{"compound": "m-zirconia", "system": "Ti-for-Zr substitution next to a Si-for-Zr substitution, charge 0, C1 symmetry, atom: the defect's Si, with 4 O and 1 Ti as neighbours", "method": "r²SCAN", "remark": "the structure may be metastable in r2SCAN", "largest principal self-force constant with all other atoms frozen [eV/Å²]": 42.8, "on-site force constant along the intermediate principal axis (all other atoms fixed) [eV/Å²]": 40.4, "smallest eigenvalue of the on-site force-constant matrix with all other atoms held fixed [eV/Å²]": 27.0}
{"compound": "diamond cubic silicon", "system": "H interstitial next to the C interstitial, charge 0, C1 symmetry, atom: the defect's H, with 1 C as neighbours", "method": "r²SCAN", "largest principal self-force constant with all other atoms frozen [eV/Å²]": 29.9, "on-site force constant along the intermediate principal axis (all other atoms fixed) [eV/Å²]": 4.11, "smallest eigenvalue of the on-site force-constant matrix with all other atoms held fixed [eV/Å²]": 3.22, "ΔZPE (H − D, harmonic approximation) [meV]": 85}
{"compound": "disilicon dinitride oxide (Si2N2O)", "space_group": "Cmc21", "system": "H interstitial next to a vacant Si site, charge -3, C1 symmetry, atom: the defect's H, with 1 O as neighbours", "method": "r²SCAN", "largest principal self-force constant with all other atoms frozen [eV/Å²]": 34.3, "on-site force constant along the intermediate principal axis (all other atoms fixed) [eV/Å²]": 3.59, "smallest eigenvalue of the on-site force-constant matrix with all other atoms held fixed [eV/Å²]": 1.33, "ΔZPE (H − D, harmonic approximation) [meV]": 81}
{"compound": "α-Al2O3", "space_group": "R-3c", "system": "C on O's site next to interstitial Cu, charge -1, C1 symmetry, atom: the defect's C, with 4 Al and 1 Cu as neighbours", "method": "r²SCAN", "largest principal self-force constant with all other atoms frozen [eV/Å²]": 40.7, "on-site force constant along the intermediate principal axis (all other atoms fixed) [eV/Å²]": 32.9, "smallest eigenvalue of the on-site force-constant matrix with all other atoms held fixed [eV/Å²]": 20.8}